DFT-r2SCAN run on Tl2CrHf2S6 (space group No. 12) finished: hole effective mass along the b axis = 1.1 m₀, effective mass of holes at an angle of 6° to [101] = 1.6 m₀, effective mass of holes at an angle of 6° to [10−1] = 11 m₀
DFT-r2SCAN run on K2CaP2O6 (space group No. 12) finished: hole effective mass at 11° from the c axis = 0.77 m₀, hole effective mass along the b axis = 2.4 m₀, hole effective mass at 11° from the normal to the bc plane = 3.4 m₀
r2SCAN+rVV10 run on Li2TlI2Br (space group P-4m2) finished: in-plane (ab) hole effective mass = 0.78 m₀, hole effective mass along the c axis = 28 m₀
DFT-r2SCAN run on Rb3Sn2(SO4)2Cl3 (space group No. 12) finished: hole effective mass along the b axis = 0.41 m₀, hole effective mass along the c axis = 2.9 m₀
DFT-r2SCAN run on CsF5 (space group No. 194) finished: hole effective mass along the c axis = 3.4 m₀
r2SCAN+U run on MnGaTeO6 (space group No. 15) finished: hole effective mass along the b axis = 1.1 m₀, effective mass of holes at an angle of 3° to [101] = 1.5 m₀, hole mass 26° off the a-axis = 5.5 m₀
r2SCAN+rVV10 run on CsMgPdCl6 (space group C2) finished: hole mass 4° off the a-axis = 6.2 m₀, hole effective mass along the b axis = 18 m₀, hole eff. mass (4° from ab-plane normal) = 39 m₀
DFT-r2SCAN run on Rb3PaF8 (space group No. 139) finished: in-plane (ab) hole effective mass = 24 m₀
r2SCAN+U+rVV10 run on CsTlCo2Cl8 (space group No. 2) finished: effective mass of holes at an angle of 8° to [110] = 6.2 m₀, effective mass of holes at an angle of 16° to [1−1−1] = 7.8 m₀, effective mass of holes at an angle of 23° to [1−11] = 18 m₀
r2SCAN+rVV10 run on Cs3ErY2S6 (space group No. 12) finished: hole effective mass along the b axis = 0.73 m₀, a-axis hole mass m_h,a = 0.73 m₀, hole effective mass m_h* normal to the (001) plane = 4.8 m₀
r2SCAN+U run on UAmO4 (space group R-3m) finished: in-plane (ab) hole effective mass = 2.6 m₀, hole effective mass along the c axis = 8.8 m₀
r2SCAN+rVV10 run on C9H8MnO8 (space group P-1) finished: hole effective mass along the c axis = 4.1 m₀
DFT-r2SCAN run on potassium dicyanamide (space group No. 14) finished: a-axis hole mass m_h,a = 6.4 m₀
r2SCAN+rVV10 run on C20H22O4 (space group C2) finished: hole effective mass along the b axis = 2.5 m₀, effective mass of holes at an angle of 8° to [101] = 14 m₀
r2SCAN+rVV10 run on C10H9ClN4S (space group No. 2) finished: hole mass 21° off the a-axis = 2.5 m₀, hole mass 29° off the (010) normal = 4.5 m₀, effective mass of holes at an angle of 2° to [11−1] = 10 m₀
r2SCAN+rVV10 run on K2PCl5 (space group I4mm) finished: in-plane (ab) hole effective mass = 1.4 m₀
r2SCAN+rVV10 run on Cl3F (space group No. 36) finished: hole effective mass along the b axis = 2.2 m₀, a-axis hole mass m_h,a = 3.7 m₀, hole effective mass along the c axis = 7.2 m₀
DFT-r2SCAN run on Ag2PdF5 (space group No. 15) finished: hole effective mass along the c axis = 0.51 m₀, hole effective mass along the b axis = 16 m₀
r2SCAN+rVV10 run on BaSrZnP2 (space group No. 36) finished: a-axis hole mass m_h,a = 0.25 m₀, hole effective mass along the b axis = 0.78 m₀, hole effective mass along the c axis = 1.2 m₀
r2SCAN+rVV10 run on C14H14O3S (space group P-1) finished: hole mass 4° off the a-axis = 7.7 m₀
r2SCAN+rVV10 run on CsKNpCl6 (space group No. 163) finished: hole effective mass along the c axis = 12 m₀
r2SCAN+rVV10 run on Cs4Au2BiSb (space group No. 38) finished: hole effective mass along the b axis = 0.96 m₀, a-axis hole mass m_h,a = 3.0 m₀, hole effective mass along the c axis = 3.1 m₀
r2SCAN+rVV10 run on CaAgZnCl5 (space group C2/c) finished: hole mass 12° off the a-axis = 3.4 m₀, hole effective mass along the b axis = 9.9 m₀, hole eff. mass (12° from ab-plane normal) = 13 m₀
r2SCAN+U+rVV10 run on MnHClF2 (space group No. 11) finished: hole effective mass along the b axis = 2.9 m₀, hole effective mass at 8° from the c axis = 9.4 m₀, hole effective mass at 8° from the normal to the bc plane = 34 m₀
DFT-r2SCAN run on Ag2RhF5 (space group No. 63) finished: hole effective mass along the b axis = 5.7 m₀, hole effective mass along the c axis = 6.5 m₀, a-axis hole mass m_h,a = 10 m₀
r2SCAN+U run on Pb2CoWO6 (space group C2/m) finished: hole effective mass along the b axis = 2.1 m₀, hole effective mass at 11° from the c axis = 2.5 m₀, hole effective mass at 11° from the normal to the bc plane = 4.2 m₀
DFT-r2SCAN run on ordered Ba0.5Sr0.5Hf0.5Zr0.5O3 (space group No. 4) finished: hole effective mass at 3° from the c axis = 2.9 m₀, hole effective mass along the b axis = 3.0 m₀, hole effective mass at 3° from the normal to the bc plane = 3.0 m₀
r2SCAN+rVV10 run on MgICl (space group No. 11) finished: hole effective mass along the b axis = 0.27 m₀, hole effective mass along the c axis = 2.9 m₀
r2SCAN+U run on Ce5Nb2O12 (space group No. 12) finished: hole effective mass along the b axis = 39 m₀
r2SCAN+rVV10 run on TiGeTe6 (space group C2/m) finished: hole effective mass at 2° from the c axis = 0.19 m₀, hole effective mass along the b axis = 0.26 m₀, hole effective mass at 2° from the normal to the bc plane = 4.9 m₀
DFT-r2SCAN run on AgBiO(SeO4) (space group No. 15) finished: hole effective mass along the c axis = 0.22 m₀, hole effective mass perpendicular to the bc plane = 8.2 m₀, hole effective mass along the b axis = 13 m₀
r2SCAN+rVV10 run on thallium gallium selenide (space group No. 140) finished: in-plane (ab) hole effective mass = 0.40 m₀, hole effective mass along the c axis = 5.6 m₀